| Formula | Symmetry | System | Method | Remark | Result |
|---|---|---|---|---|---|
| tetragonal strontium titanium oxide | I4/mcm, no. 140 | Bi$_\text{Sr}$ defect, 1 in 8 | PBEsol | doubtful | net spin moment of the cell 0.300 μB; largest spin moment on one atom 0.036 μB |
| rhombohedral perovskite AlBiO$_{3}$ | - | Ni$_\text{Bi}$ defect, 1 in 8 | r2SCAN+rVV10 | - | net spin moment of the cell 3 μB; largest spin moment on one atom 1.702 μB |
| In3Ga2AlAs6 | Pm | Er substituting for Al, 1 in 4 | HSE06+SOC | doubtful | net spin moment of the cell 2.867 μB; largest spin moment on one atom 2.848 μB; largest orbital moment on one atom, in size 3.781 μB |
| monoclinic GaNaK$_{2}$I$_{4}$ | P2/m, no. 10 | neutral V$_\text{I}$ defect (next to 2 Ga, 3 K and 1 Na), 32-atom cell | LDA | - | net spin moment of the cell 1 μB; largest spin moment on one atom 0.358 μB |
| In3NPAs | Cm | neutral In vacancy (next to 2 N), 36-atom cell | LDA | doubtful | net spin moment of the cell 0.000 μB; largest spin moment on one atom 0.000 μB |
| PbBiO2Cl | P21/m | Ge substituting for Bi, 1 in 8 | r2SCAN+rVV10 | - | net spin moment of the cell 1 μB; largest spin moment on one atom 0.185 μB |
| trigonal Ga$_{2}$In$_{2}$AsSb$_{3}$ | P3m1, no. 156 | Se$_\text{As}$ defect, 1 in 4 | HSEsol | doubtful | net spin moment of the cell 0.000 μB; largest spin moment on one atom 0.036 μB |
| orthorhombic LaO$_{2}$ | Immm, no. 71 | Ba$_\text{La}$ defect, 1 in 10 | PBEsol+D3 | doubtful: the moment doesn't fit the electron count, so bands are partly filled on this k-mesh | net spin moment of the cell 0.551 μB; largest spin moment on one atom 0.047 μB |
| FePd9Sn2 | P4/mmm | neutral Pd vacancy (site 3 of 4), 24-atom cell | HSE12s | - | net spin moment of the cell 9.278 μB; largest spin moment on one atom 4.076 μB |
| tetragonal Ga$_{6}$Pu | P4/nbm, no. 125 | Cd$_\text{Ga}$ defect (5-fold site), 1 in 24 | PBEsol | not the ground state; doubtful | net spin moment of the cell 21.87 μB |
| tetragonal CdMgRb$_{2}$F$_{6}$ | P4/mmm, no. 123 | neutral V$_\text{Cd}$ defect, 40-atom cell | LDA | doubtful: the moment doesn't fit the electron count, so bands are partly filled on this k-mesh | net spin moment of the cell 1.593 μB; largest spin moment on one atom 0.199 μB |
| In2Al4As3Sb3 | P3m1 | neutral In vacancy (next to 4 As), 48-atom cell | LDA | doubtful: the moment doesn't fit the electron count, so bands are partly filled on this k-mesh | net spin moment of the cell 1.158 μB; largest spin moment on one atom 0.206 μB |
| orthorhombic CuGeO3 | Pmma | Fe substituting for Ge, 1 in 6 | r2SCAN+rVV10 | not the ground state | net spin moment of the cell 10 μB; largest spin moment on one atom 3.805 μB |
| orthorhombic MgLi$_{2}$Br$_{4}$ | Cmmm, no. 65 | Au$_\text{Mg}$ defect, 1 in 8 | PBEsol+D3(BJ) | - | net spin moment of the cell 1 μB; largest spin moment on one atom 0.351 μB |
| trigonal Na$_{2}$H$_{6}$PtO$_{6}$ | P$\bar{3}$, no. 147 | Sr$_\text{Na}$ defect, 25% Sr | r2SCAN+D3(BJ) | - | net spin moment of the cell 1 μB; largest spin moment on one atom 0.610 μB |
| tetragonal InCd$_{2}$AgS$_{4}$ | I$\bar{4}$2m, no. 121 | Ti$_\text{In}$ defect, 1 in 5 | LDA | doubtful: the moment doesn't fit the electron count, so bands are partly filled on this k-mesh | net spin moment of the cell 0.750 μB; largest spin moment on one atom 0.760 μB |
| double perovskite RuLa$_{2}$NaO$_{6}$ | - | Ca$_\text{Na}$ defect, 1 in 4 | PBEsol | not the ground state | net spin moment of the cell 11 μB; largest spin moment on one atom 1.533 μB |
| fergusonite yttrium niobate | C2/c, no. 15 | H$_\text{O}$ defect (4-fold site), 1 in 16 | LDA | - | net spin moment of the cell 1 μB; largest spin moment on one atom 0.494 μB |
| rhombohedral double perovskite TaBiBa$_{2}$O$_{6}$ | - | Ir$_\text{Ta}$ defect, 1 in 4 | PBEsol | - | net spin moment of the cell 2 μB; largest spin moment on one atom 0.928 μB |
| tetragonal CsCl$_{2}$ | I4/mmm, no. 139 | neutral H$_\text{i}$ defect, 30-atom cell | r2SCAN | - | net spin moment of the cell 1 μB |
| tetragonal Al$_{2}$CuAgS$_{4}$ | I$\bar{4}$2m, no. 121 | Ge$_\text{Al}$ defect, 1 in 8 | r2SCAN+rVV10 | doubtful | net spin moment of the cell 0.111 μB; largest spin moment on one atom 0.020 μB |
| K2TiS3 | C2/c | Bi substituting for Ti, 1 in 4 | HLE16 | doubtful: the moment doesn't fit the electron count, so bands are partly filled on this k-mesh | net spin moment of the cell 0.882 μB; largest spin moment on one atom 0.113 μB |
| rhombohedral Mn$_{4}$LaSe$_{8}$ | R$\bar{3}$m, no. 166 | neutral V$_\text{Se}$ defect (site 2 of 2), 26-atom cell | HSE06 | doubtful: the cells may differ in a second way, such as a distortion that only some of them made, so their differences needn't come from the stated change | net spin moment of the cell 32 μB; largest spin moment on one atom 4.370 μB |
| tetragonal MgC$_{2}$ (magnesium acetylide) | P4$_{2}$/mnm, no. 136 | Au$_\text{Mg}$ defect, 6.25% Au | LDA | - | net spin moment of the cell 0.999 μB; largest spin moment on one atom 0.394 μB |
| Rh2O3(II)-type aluminium oxide | - | As$_\text{O}$ defect (site 1 of 2), 1 in 24 | r2SCAN+D3(BJ) | - | net spin moment of the cell 1 μB; largest spin moment on one atom 0.310 μB |
| tetragonal ZnCu$_{2}$I$_{4}$ | P$\bar{4}$2m, no. 111 | neutral Cu$_\text{i}$ defect, 28-atom cell | r2SCAN+D3(BJ) | - | net spin moment of the cell 1 μB; largest spin moment on one atom 0.150 μB |
| monoclinic Sc$_{2}$Mg$_{3}$SiO$_{8}$ | Cm, no. 8 | Bi$_\text{Mg}$ defect (site 1 of 3), 1 in 6 | r2SCAN | - | net spin moment of the cell 1 μB; largest spin moment on one atom 0.146 μB |
| monoclinic Al$_{2}$GaAs$_{3}$ | Pm, no. 6 | neutral Al$_\text{As}$ defect (site 6 of 6), 24-atom cell | PBEsol+D3 | doubtful | net spin moment of the cell 0.113 μB; largest spin moment on one atom 0.029 μB |
| monoclinic CsTaP2O8 | C2/m | F(O) defect (site 2 of 3), 1 in 24 | LDA | doubtful: a missing or small moment may come from starting with too little spin, or none | net spin moment of the cell 0.000 μB; largest spin moment on one atom 0.000 μB |
| thortveitite-type scandium pyrogermanate | C2/m, no. 12 | vanadium on the germanium site, 1 in 6 | r2SCAN+rVV10 | - | net spin moment of the cell 1 μB; largest spin moment on one atom 0.772 μB |
| orthorhombic AlCu$_{4}$Ca$_{2}$Ge$_{3}$ | C222, no. 21 | Fe$_\text{Cu}$ defect (site 2 of 3), 1 in 12 | r2SCAN+rVV10 | doubtful | net spin moment of the cell 2.724 μB |
| high-pressure δ-vanadia | - | N$_\text{O}$ defect (site 1 of 3), 10% N | PBEsol+SOC | - | net spin moment of the cell 1 μB; largest spin moment on one atom 0.557 μB; largest orbital moment on one atom, in size 0.001 μB |